According to HSE06, tetragonal Cs₂TaOBrF₄ (I4mm) has a computed minimum direct energy gap of 5.404 eV.
According to LDA, hexagonal NiVP₂ (P6₃/mmc) has a volume per atom of 12 Å³/atom.